First-principles data

Calculations on IrIn6 (#123) with MACE-MPA-0 (machine-learned potential) yield a lowest optical phonon at the zone centre (negative if imaginary) of 23.74 cm⁻¹.

Calculations on Y2SiS (#123) with HSEsol (remark: without LO-TO splitting) yield a top optical phonon of 320 cm⁻¹.